SrRhSi (space group Pnma) | r2SCAN meta-GGA | solar absorption efficiency of a flat surface 49 % | LSPR quality factor −ε′/ε″ (λ = 633 nm) 0.15 | reflectance at 633 nm 50 % | daylight transmittance at a film thickness of 10 nm 37 % | difference in reflectivity between polarization directions at a wavelength of 633 nm 15 points | mean interband contribution to Im ε between 800 and 2500 nm 28.3